DFT results

At the rMS-RPBEl level, Ag₈Al₃Ga₃ (Pm, No. 6) (Pm order with 42% unlike pairs) (remark: doubtful: it includes the strain energy of another functional's geometry) shows an E − E(Pm order, 67% unlike pairs) of 0.871 meV per atom.